Computed values

Q: What does r2SCAN, Reuss's bound at 300 K give for WOs3 (P6_3/mmc)?
A: The Reuss bulk modulus at 300 K by r2SCAN is 388.4 GPa.

Task: estimate the r2SCAN result for Nb4NiGe (I422).
Answer: mean linear thermal expansion at 300 K in the full quasi-harmonic approximation by r2SCAN 7.0 10⁻⁶/K, share of the positive part of the expansion at 300 K that modes with a negative Grüneisen parameter cancel, by r2SCAN 0.00 % and mismatch between 8 × 10⁻⁶/K and the mean linear thermal expansion from 300 to 1000 K by r2SCAN 0.8 10⁻⁶/K

Q: What does r2SCAN give for GdBiFe2O6 (P2_1/m)?
A: The density is 8.14 g/cm³, the energy above competing phases is 33 meV/atom and the cohesive energy is 5.37 eV/atom.

Q: What does r2SCAN+rVV10 give for Be5P4F10 (P-4m2)?
A: The bulk modulus is 52 GPa.

Task: estimate the HSE06 result for TlGaF6 (R-3) (remark: or more).
Answer: least vertical distance from the electrons' band to the next, near its edge, in HSE06 3 eV and least vertical distance from the electrons' band to the next, near its edge, in HSE06, up to 5 eV 5.00 eV

Q: What does r2SCAN give for ZnTeO4 (P2/c)?
A: The bulk modulus is 148 GPa.

Task: estimate the r2SCAN+U result for UWO6 (P4).
Answer: electronic permittivity 5.55, lowest optical vibration 100 cm⁻¹, highest vibration at Γ, with the longitudinal shift 953 cm⁻¹, largest principal refractive index 2.41 and largest principal Born charge of W 10.26 e

Task: estimate the Eliashberg theory (on r2SCAN's linear response, with PBEsol's spin-orbit correction) result for Nb3W (Cmme) (spin-orbit: if heavy).
Answer: coherence length without defects in r2SCAN, with any correction for spin-orbit coupling 26 nm, spread of the superconducting gap over the Fermi surface in r2SCAN, with any correction for spin-orbit coupling 49 % and product of λ and the phonons' mean square energy in r2SCAN, with any correction for spin-orbit coupling 325 meV²

Task: estimate the ensemble Monte Carlo (on r2SCAN's valleys corrected by HSE06) result for LiBeP (P6_3mc).
Answer: fall of the electrons' velocity between the field of its maximum and twice that field 10 %, maximum drift velocity of electrons 1.22 10⁷ cm/s, field at which electrons reach 90% of their maximum velocity 210 kV/cm, electron mobility along the field by Monte Carlo 140 cm²/(V s), mean energy of electrons at 100 kV/cm 0.057 eV and mean velocity of electrons over their first 50 nm at 100 kV/cm 0.79 10⁷ cm/s

Task: estimate the r2SCAN+rVV10 result for Zn3GeP2Se2 (I-42d).
Answer: shear modulus 40 GPa and Young's modulus 103 GPa

Q: What does the Bethe-Salpeter equation for an X-ray absorption spectrum (on r2SCAN's bands) give for CsW2(NO2)F14 (P-1)?
A: The cross-section at the first peak of the O K edge by the Bethe-Salpeter equation is 7.55 Mb.

Q: What does PBEsol give for the (111) surface of ScTi2Ru3 (P4/mmm)?
A: The work function is 4.06 eV.

Q: What does r2SCAN give for Ge5Se6 (C2/m)?
A: The formation energy is -0.15 eV/atom.

Q: What does r2SCAN give for Ta4OsSi3 (I4/mcm)?
A: The bulk modulus is 243 GPa.

Q: What does r2SCAN give for Zr3BeSiB4 (P-6)?
A: The net magnetic moment is 0.00 μB/atom.

Task: estimate the r2SCAN+U result for Ag3Ga3W2O12 (Ia-3d).
Answer: bulk modulus 119 GPa

Task: estimate the Boltzmann transport at a constant relaxation time (r2SCAN's bands fitted to HSE06's, with spin-orbit coupling) result for CdAs2 (Aea2) (temperature: 300, bands: hse06, doping: 20).
Answer: Seebeck coefficient with 10²⁰ holes per cm³ at 300 K from the bands alone 194 μV/K, conductivity mass with 10²⁰ holes per cm³ at 300 K 1.01 mₑ, complexity factor with 10²⁰ holes per cm³ at 300 K 2.7, peak power factor with holes at 300 K for 10 fs 11.7 μW/(cm K²), peak power factor with holes at 300 K for 10 fs along the best axis 15.6 μW/(cm K²) and ratio of the best axis's peak power factor with holes at 300 K to the worst axis's at that doping 1.8

Q: What does Boltzmann equation in PET-MAD, on a structure that the potential relaxed and DFT didn't give for Al2Se3 (Imm2) (temperature: 300)?
A: The share of the lattice thermal conductivity that is tunnelling between modes at 300 K by the Boltzmann equation in a learned potential is 0.66 %, the share of the heat-carrying phonons' scattering that is by four-phonon collisions at 300 K by the Boltzmann equation in a learned potential is 10.0 %, the free path beyond which half of the heat is carried at 300 K by the Boltzmann equation in a learned potential is 51.7 nm, the lattice thermal conductivity along a at 300 K by the Boltzmann equation in a learned potential is 15.92 W/(m K), the lattice thermal conductivity along b at 300 K by the Boltzmann equation in a learned potential is 7.97 W/(m K) and the lattice thermal conductivity along c at 300 K by the Boltzmann equation in a learned potential is 7.16 W/(m K).

Task: estimate the Boltzmann equation in r2SCAN+U result for inverse spinel NiGa2O4 (Imma) (temperature: 300).
Answer: mean width of the phonons, as a share of their frequency, at 300 K by the Boltzmann equation in r2SCAN+U 1.00 % and share of the lattice thermal conductivity that is tunnelling between modes at 300 K by the Boltzmann equation in r2SCAN+U 1.00 %

Task: estimate the PBEsol result for the Li5Ga2Al2(0001) surface (P-3m1).
Answer: work function 2.95 eV

Q: What does r2SCAN give for Mn2Si13C11N4 (Cmc21)?
A: The largest atomic moment is 3.78 μB, the magnetisation is 0.00 T and the lead of parallel spins over the best other order is -336 meV per magnetic atom.

Task: estimate the Meep, on r2SCAN with the gap of HSE06 result for Ag3Sn2Ge3P6 (I-43m).
Answer: wire-grid extinction ratio at 365 nm 51.0 dB and wire-grid transmittance at 365 nm 60 %

Q: What does r2SCAN give for the LiBe2BO4(210) surface (Pc)?
A: The surface energy is 1.09 J/m2.

Q: What does r2SCAN+U give for Cu3TiTa3O11 (Cc)?
A: The computed band gap is 1.93 eV.

Q: What does r2SCAN+rVV10 give for LuBO3 (Cmcm)?
A: The net magnetic moment is 0.00 μB/atom.

Task: estimate the r2SCAN result for LaLu2ScTe6 (Cmc2_1).
Answer: density 6.34 g/cm³, energy above competing phases 67 meV/atom and cohesive energy 4.57 eV/atom

Task: estimate the r2SCAN result for ZnGaGeN3 (C222).
Answer: density 6.11 g/cm³, energy above competing phases 30 meV/atom and cohesive energy 4.17 eV/atom

Task: estimate the PBEsol result for B2 PdIn (wavelength: 633, thickness: 10).
Answer: mean absorption of a small sphere in water from 400 to 700 nm 27.2 μm² per μm³, mean absorption of a small sphere in water from 700 to 1350 nm 5.6 μm² per μm³ and mean ε2 of the transitions between bands from 800 to 2500 nm 2.7

Task: estimate the r2SCAN result for the spinel CdAl2O4(100) surface.
Answer: surface energy 1.45 J/m2

Task: estimate the r2SCAN result for hcp Mo.
Answer: density 9.98 g/cm³, cohesive energy 5.13 eV/atom and states at Fermi level 1.141 per eV per atom
In the lab, Mo (bcc, Im-3m) shows a density of 10.2 g/cm³ (298 K) and a cohesive energy of 6.82 eV per atom.

Task: estimate the r2SCAN+U result for Cu2Pd3O5 (Cccm) (temperature: 300) (remark: without scattering by spins).
Answer: lattice thermal conductivity in its best direction at 300 K by the Boltzmann equation in r2SCAN+U 58.32 W/(m K), mean lattice thermal conductivity with one isotope of each element at 300 K by the Boltzmann equation in r2SCAN+U 54.95 W/(m K), lattice thermal conductivity along a at 300 K by the Boltzmann equation in r2SCAN+U 40.83 W/(m K), lattice thermal conductivity along b at 300 K by the Boltzmann equation in r2SCAN+U 58.32 W/(m K) and lattice thermal conductivity along c at 300 K by the Boltzmann equation in r2SCAN+U 55.81 W/(m K)

Q: What does r2SCAN give for Au2In4Bi (R-3m)?
A: The computed band gap is 0.00 eV.